formula; case; functional; remark; fragmentation energy into adsorbed clusters of 4 and 2 atoms [eV]
a 6-atom Ag cluster on bare InP(110); lowest form found, unreacted with the surface; r2SCAN+rVV10; "this method missed its lab check; includes a change of depth between the clusters; a larger cell may hold a lower, longer shape"; -0.20